Computed values

| crystal | symmetry | system | functional | remark | result |
|---|---|---|---|---|---|
| rutile TiO₂ with 4 P_Ti + 1 V_Ti per 16 f.u. | - | lowest in energy of the arrangements tried, relaxed to σij = 0, P1 space group, indexed on the ideal rutile cell with a ≤ b | PBEsol on r2SCAN+rVV10 geometries | this method missed its lab check; the rutile cell can't hold a distortion that may lower it | optical dielectric constant along the a axis 5.01; high-frequency dielectric constant along b 5.10; optical permittivity ε∞ along c 5.70 |
| an O vacancy near the interface of SiO2 on Si(110) | - | 3.4 Å into the amorphous SiO2 from interface 2, at a site bonded to 2 Si | HSE06 | one site in one model; the carrier is trapped on other atoms nearby; its rebonding leaves an atom further out short of a bond | d(Si–Si), shortest across the vacancy in the +1 charge state 5.23 Å; highest Hirshfeld atomic spin density, on Si, q = +1 0.52 μ_B |
| vacuum-separated HfO₂ (100) slab containing 6 cation planes and constructed from the non-centrosymmetric orthorhombic structure (space group Pca2_1) | - | polar axis along c, 1×2 cell, no passivation, 2 Hf replaced by In with 1 vacant O site(s) per 51 Å² cell, dopants in the middle layers | r2SCAN on r2SCAN+rVV10 geometries | not checked against measurements; the doped film is only metastable; includes a rearrangement of a face | doping energy per In atom, bixbyite In₂O₃ source and m-HfO₂ sink 0.869 eV per In; absolute change on doping in the vacuum-level difference between the two faces 0.38 eV |
| O vacancy plus 2 H close to the interface between SiO₂ and 4H-polytype SiC(11-20) | - | z = 0.6 Å into amorphous SiO₂, with z = 0 at interface 1 | HISS | one site in one model; a nearby site is lower; a lower state of another sort isn't counted; not checked against measurements | EB (positive = exothermic binding) from 2 atomic H, same charge +2 on both sides of the reaction 6.43 eV |
| Ta₂AlC | No. 194 | V_Ta–B complex, B next to 2 Al and 4 Ta, one Al atom moved from its own site to a site of Ta, including the vacancy's formation, B taken from α-rhombohedral B, removed Ta referred to the pure element | r2SCAN+rVV10 on rescaled r2SCAN geometries | not checked against measurements; a site further from the vacancy may bind it more | E_sol (no ZPE) 4.22 eV |
| zircon (ZrSiO₄) | - | oxygen vacancy (V_O), charge +1, spin 1/2, about Cs symmetry, nucleus: Zr with 7 O at 2.03 to 2.27 Å, 3.78 Å from the atom with the most spin | HSE06 | this charge is never the stable one | ⁹¹Zr nuclear quadrupole coupling constant (NQCC) -53.9 MHz; asymmetry parameter of the electric-field-gradient (EFG) tensor 0.24; N↑ − N↓ in the atom's Voronoi cell 0.073 electrons; s-orbital spin population in the atom's PAW sphere 0.004 electrons; spin-up minus spin-down p occupation in the atom's PAW sphere 0.002 electrons; Nd↑ − Nd↓ in the atom's PAW sphere 0.018 electrons |
| PtSSe/ZrS₂ heterobilayer (PtSSe on top, Se-Pt-S from the bottom) with the top layer slid 5/12 of the long cell diagonal from AbC CbA stacking | - | AbC AcB at 1/3, sites lettered bottom first, anions capitalized, common strained lattice | r2SCAN+rVV10 | not checked against measurements | energy referenced to the AbC AcB stacking order 10.27 meV per unit cell; vertical separation between the closest atomic planes of neighboring layers 3.140 Å; Δφ (electrostatic potential in vacuum, above minus below) -679.7 mV |
| V_N defect in the interface region of HfO₂ on GaN(0001) | - | 3.5 Å into the GaN from interface 2 (N-face (000-1) GaN against HfO₂), site bonded to 4 Ga | HSE06 | one site in one model | spin-only total magnetic moment of the supercell, charge state +3 0.00 μ_B; d(Ga–Ga), shortest across the vacancy in the +3 charge state 3.82 Å |